Crystal; Symmetry; Functional; Result
PbOs2O2Cl6; Immm; r2SCAN+rVV10; "average Pb Bader charge 1.32 e; average Os Bader charge 1.73 e; average O Bader charge -0.94 e; average Cl Bader charge -0.48 e"
RbOsO₃; P6₃/mmc, #194; r²SCAN; "average Rb Bader charge 0.90 e; average Os Bader charge 2.16 e; average O Bader charge -1.02 e"
ScAlGe; Pnma, #62; r²SCAN; "average Sc Bader charge 1.41 e; average Al Bader charge 1.05 e; average Ge Bader charge -2.45 e"
Mg₅MnAu₆; Immm, #71; r²SCAN; "average Mg Bader charge 1.62 e; average Mn Bader charge 0.95 e; average Au Bader charge -1.51 e"
SrLaIn₆; Pmm2, #25; r²SCAN; "average Sr Bader charge 1.32 e; average La Bader charge 1.33 e; average In Bader charge -0.44 e"
CeUO4; R-3m; r2SCAN+U; "average Ce Bader charge 2.20 e; average U Bader charge 2.85 e; average O Bader charge -1.26 e"
olivine-type Cd₂GeO₄; -; r²SCAN; "average Cd Bader charge 1.35 e; average Ge Bader charge 2.39 e; average O Bader charge -1.27 e"
SrPd3As2; C2/m; r²SCAN; "average Sr Bader charge 1.42 e; average Pd Bader charge -0.25 e; average As Bader charge -0.34 e"
SrUZrS₆; P3̄1c, #163; r2SCAN+rVV10; "average Sr Bader charge 1.60 e; average U Bader charge 2.20 e; average Zr Bader charge 2.20 e; average S Bader charge -1.00 e"
KSmS₂; R3̄m, #166; r2SCAN+rVV10; "average K Bader charge 0.80 e; average Sm Bader charge 1.95 e; average S Bader charge -1.38 e"
Ba3Ge2As4; C2/c; r2SCAN+rVV10; "average Ba Bader charge 1.35 e; average Ge Bader charge 0.26 e; average As Bader charge -1.15 e"
ScHfAu6; Pmm2; r²SCAN; "average Sc Bader charge 1.73 e; average Hf Bader charge 1.96 e; average Au Bader charge -0.61 e"